DFT results

Compound & Case & Functional & Remark & Result \\
\hline
pair of neutral P and Os atoms in vacuum & b = 0 trajectory on the lowest electronic state found, as a function of relative translational energy & scalar-relativistic ωB97M-V & not checked against measurements; lacks spin-orbit coupling, which matters here & internuclear separation at closest approach for E = 1 eV 1.627 Å; internuclear separation at closest approach for E = 3 eV 1.575 Å; internuclear separation at closest approach for E = 10 eV 1.457 Å; internuclear separation at closest approach for E = 30 eV 1.282 Å; internuclear separation at closest approach for E = 100 eV 1.038 Å; internuclear separation at closest approach for E = 300 eV 0.811 Å \\
pair of neutral As and Lu atoms in vacuum & b = 0 trajectory on the lowest electronic state found, as a function of relative translational energy & scalar-relativistic r2SCAN & not checked against measurements & internuclear separation at closest approach for E = 1000 eV 0.664 Å; internuclear separation at closest approach for E = 3000 eV 0.4879 Å \\
pair of neutral O and Mg atoms in vacuum & b = 0 trajectory on the lowest electronic state found, as a function of relative translational energy & scalar-relativistic MP2 & not checked against measurements; less sure, as one determinant describes the pair poorly & internuclear separation at closest approach for E = 1 eV 1.380 Å; internuclear separation at closest approach for E = 3 eV 1.305 Å \\
pair of neutral Mg and As atoms in vacuum & b = 0 trajectory on the lowest electronic state found, as a function of relative translational energy & scalar-relativistic r2SCAN & not checked against measurements & internuclear separation at closest approach for E = 1 eV 1.935 Å; internuclear separation at closest approach for E = 3 eV 1.778 Å; internuclear separation at closest approach for E = 10 eV 1.515 Å; internuclear separation at closest approach for E = 30 eV 1.202 Å; internuclear separation at closest approach for E = 100 eV 0.902 Å; internuclear separation at closest approach for E = 300 eV 0.684 Å \\
pair of neutral O and Cl atoms in vacuum & b = 0 trajectory on the lowest electronic state found, as a function of relative translational energy & scalar-relativistic LDA & not checked against measurements & internuclear separation at closest approach for E = 1000 eV 0.3355 Å; internuclear separation at closest approach for E = 3000 eV 0.2045 Å \\
pair of neutral Al and Si atoms in vacuum & b = 0 trajectory on the lowest electronic state found, as a function of relative translational energy & scalar-relativistic MP2 & not checked against measurements & internuclear separation at closest approach for E = 1 eV 1.761 Å; internuclear separation at closest approach for E = 3 eV 1.650 Å; internuclear separation at closest approach for E = 10 eV 1.433 Å; internuclear separation at closest approach for E = 30 eV 1.141 Å; internuclear separation at closest approach for E = 100 eV 0.821 Å; internuclear separation at closest approach for E = 300 eV 0.599 Å \\
an isolated pair of neutral Sc and Ti atoms & lowest electronic state found, head-on collision, by centre-of-mass energy & scalar-relativistic ωB97M-V & not checked against measurements & internuclear separation at closest approach for E = 1 eV 1.787 Å; internuclear separation at closest approach for E = 3 eV 1.623 Å; internuclear separation at closest approach for E = 10 eV 1.417 Å; internuclear separation at closest approach for E = 30 eV 1.196 Å; internuclear separation at closest approach for E = 100 eV 0.927 Å; internuclear separation at closest approach for E = 300 eV 0.704 Å \\
an isolated pair of neutral N and Mo atoms & lowest electronic state found, head-on collision, by centre-of-mass energy & scalar-relativistic MP2 & not checked against measurements & internuclear separation at closest approach for E = 1 eV 1.266 Å; internuclear separation at closest approach for E = 3 eV 1.232 Å; internuclear separation at closest approach for E = 10 eV 1.143 Å; internuclear separation at closest approach for E = 30 eV 1.007 Å; internuclear separation at closest approach for E = 100 eV 0.817 Å; internuclear separation at closest approach for E = 300 eV 0.627 Å \\
an isolated pair of neutral Na and Cs atoms & lowest electronic state found, head-on collision, by centre-of-mass energy & scalar-relativistic ωB97M-V & not checked against measurements; the basis may hold a barely bound electron too tightly & internuclear separation at closest approach for E = 3000 eV 0.351 Å \\
pair of neutral Ne and P atoms in vacuum & b = 0 trajectory on the lowest electronic state found, as a function of relative translational energy & scalar-relativistic r2SCAN & not checked against measurements & internuclear separation at closest approach for E = 1000 eV 0.3496 Å; internuclear separation at closest approach for E = 3000 eV 0.2146 Å \\
pair of neutral N and Fe atoms in vacuum & b = 0 trajectory on the lowest electronic state found, as a function of relative translational energy & scalar-relativistic Hartree-Fock & not checked against measurements & internuclear separation at closest approach for E = 10 eV 1.183 Å; internuclear separation at closest approach for E = 30 eV 0.932 Å; internuclear separation at closest approach for E = 100 eV 0.711 Å; internuclear separation at closest approach for E = 300 eV 0.540 Å; internuclear separation at closest approach for E = 1000 eV 0.3566 Å; internuclear separation at closest approach for E = 3000 eV 0.2213 Å \\
an isolated pair of neutral Ru and I atoms & lowest electronic state found, head-on collision, by centre-of-mass energy & scalar-relativistic ωB97M-V & not checked against measurements & internuclear separation at closest approach for E = 1 eV 1.961 Å; internuclear separation at closest approach for E = 3 eV 1.882 Å; internuclear separation at closest approach for E = 10 eV 1.717 Å; internuclear separation at closest approach for E = 30 eV 1.504 Å; internuclear separation at closest approach for E = 100 eV 1.231 Å; internuclear separation at closest approach for E = 300 eV 0.973 Å \\
pair of neutral Co and Pt atoms in vacuum & b = 0 trajectory on the lowest electronic state found, as a function of relative translational energy & scalar-relativistic MP2 & not checked against measurements; lacks spin-orbit coupling, which matters here; less sure, as one determinant describes the pair poorly & internuclear separation at closest approach for E = 1 eV 1.759 Å; internuclear separation at closest approach for E = 3 eV 1.671 Å; internuclear separation at closest approach for E = 10 eV 1.513 Å \\
pair of neutral Zr and Te atoms in vacuum & b = 0 trajectory on the lowest electronic state found, as a function of relative translational energy & scalar-relativistic CCSD(T) & not checked against measurements & internuclear separation at closest approach for E = 1000 eV 0.704 Å; internuclear separation at closest approach for E = 3000 eV 0.4999 Å \\
pair of neutral Al and Mo atoms in vacuum & b = 0 trajectory on the lowest electronic state found, as a function of relative translational energy & scalar-relativistic ωB97M-V & not checked against measurements & internuclear separation at closest approach for E = 1000 eV 0.511 Å; internuclear separation at closest approach for E = 3000 eV 0.3393 Å \\
pair of neutral Cl and Y atoms in vacuum & b = 0 trajectory on the lowest electronic state found, as a function of relative translational energy & scalar-relativistic r2SCAN & not checked against measurements & internuclear separation at closest approach for E = 1 eV 1.767 Å; internuclear separation at closest approach for E = 3 eV 1.706 Å; internuclear separation at closest approach for E = 10 eV 1.563 Å; internuclear separation at closest approach for E = 30 eV 1.349 Å; internuclear separation at closest approach for E = 100 eV 1.055 Å; internuclear separation at closest approach for E = 300 eV 0.794 Å \\
pair of neutral S and Se atoms in vacuum & b = 0 trajectory on the lowest electronic state found, as a function of relative translational energy & scalar-relativistic r2SCAN & not checked against measurements & internuclear separation at closest approach for E = 1 eV 1.598 Å; internuclear separation at closest approach for E = 3 eV 1.546 Å; internuclear separation at closest approach for E = 10 eV 1.427 Å; internuclear separation at closest approach for E = 30 eV 1.249 Å; internuclear separation at closest approach for E = 100 eV 0.989 Å; internuclear separation at closest approach for E = 300 eV 0.733 Å \\
pair of neutral Sn and Re atoms in vacuum & b = 0 trajectory on the lowest electronic state found, as a function of relative translational energy & scalar-relativistic MP2 & not checked against measurements; lacks spin-orbit coupling, which matters here & internuclear separation at closest approach for E = 1 eV 2.079 Å; internuclear separation at closest approach for E = 3 eV 1.971 Å; internuclear separation at closest approach for E = 10 eV 1.777 Å; internuclear separation at closest approach for E = 30 eV 1.539 Å; internuclear separation at closest approach for E = 100 eV 1.250 Å \\
an isolated pair of neutral N and P atoms & lowest electronic state found, head-on collision, by centre-of-mass energy & scalar-relativistic ωB97M-V & not checked against measurements & internuclear separation at closest approach for E = 1000 eV 0.3116 Å; internuclear separation at closest approach for E = 3000 eV 0.1813 Å \\
pair of neutral Cr and Co atoms in vacuum & b = 0 trajectory on the lowest electronic state found, as a function of relative translational energy & scalar-relativistic r2SCAN & not checked against measurements; r2SCAN's free Co atom has a configuration that isn't the lowest in CCSD(T) & internuclear separation at closest approach for E = 1 eV 1.635 Å; internuclear separation at closest approach for E = 3 eV 1.481 Å; internuclear separation at closest approach for E = 10 eV 1.289 Å; internuclear separation at closest approach for E = 30 eV 1.109 Å; internuclear separation at closest approach for E = 100 eV 0.897 Å \\
an isolated pair of neutral Cu and Pd atoms & lowest electronic state found, head-on collision, by centre-of-mass energy & scalar-relativistic ωB97M-V & not checked against measurements & internuclear separation at closest approach for E = 1000 eV 0.611 Å; internuclear separation at closest approach for E = 3000 eV 0.4402 Å \\
pair of neutral Zr and Pd atoms in vacuum & b = 0 trajectory on the lowest electronic state found, as a function of relative translational energy & scalar-relativistic r2SCAN & not checked against measurements; r2SCAN's free Zr atom has a configuration that isn't the lowest in CCSD(T) & internuclear separation at closest approach for E = 1 eV 1.759 Å; internuclear separation at closest approach for E = 3 eV 1.693 Å; internuclear separation at closest approach for E = 10 eV 1.555 Å; internuclear separation at closest approach for E = 30 eV 1.370 Å; internuclear separation at closest approach for E = 100 eV 1.130 Å; internuclear separation at closest approach for E = 300 eV 0.910 Å \\
pair of neutral Si and Sb atoms in vacuum & b = 0 trajectory on the lowest electronic state found, as a function of relative translational energy & scalar-relativistic Hartree-Fock & not checked against measurements; the basis may hold a barely bound electron too tightly & internuclear separation at closest approach for E = 3000 eV 0.3739 Å \\
pair of neutral Nb and In atoms in vacuum & b = 0 trajectory on the lowest electronic state found, as a function of relative translational energy & scalar-relativistic ωB97M-V & not checked against measurements & internuclear separation at closest approach for E = 1 eV 2.155 Å; internuclear separation at closest approach for E = 3 eV 2.025 Å; internuclear separation at closest approach for E = 10 eV 1.776 Å; internuclear separation at closest approach for E = 30 eV 1.504 Å; internuclear separation at closest approach for E = 100 eV 1.199 Å; internuclear separation at closest approach for E = 300 eV 0.937 Å \\